First-principles data

Crystal & Space group & System & Functional & Calculated electronic band gap [eV] \\
\hline
Cd2HgSe2Te & Cm & (010) surface, 11.0 Å film & HISS & 1.98 \\
Cs2HfCl4Br2 & C2/m & - & r2SCAN+SOC & 4.08 \\